Compound, System, Method, Ni-O distance to the leaving ligand in the reactant [Å], Total Wiberg-Mayer bond order to the leaving ligand, Relaxed force constant of the bond that breaks [N/m], Bader charge on the leaving ligand in the reactant [e], Electronic dissociation energy to unrelaxed fragments [kJ/mol]
gas-phase reaction NiCl2(OH2) → NiCl2 + H2O, -, PBE0-D3(BJ), 2.021, 0.23, 103, 0.08, 92
gas-phase reaction Ni(CO)3(thf) → Ni(CO)3 + THF, thf: tetrahydrofuran, PBE0-D3(BJ), 2.164, 0.09, 46, 0.05, 61
gas-phase reaction Ni(CO)3(OH2) → Ni(CO)3 + H2O, -, PBE0-D3(BJ), 2.260, 0.09, 28, 0.05, 40